Simulation summary

CaCdAsCl (No. 166), same cell size and shape as CaZnAsCl
functional: B3LYP
calculated band gap: 2.51 eV

TaTe2H (R3m)
functional: r2SCAN+D3(BJ)
formation energy: -0.48 eV per atom

Na2InGaSe4 (No. 82), at p = 1.5 GPa
functional: SCAN
volume: 26.5 Å³ per atom

Ge2Si5C (No. 25)
functional: PET-OMat-S (machine-learned potential)
volume: 18.3 Å³ per atom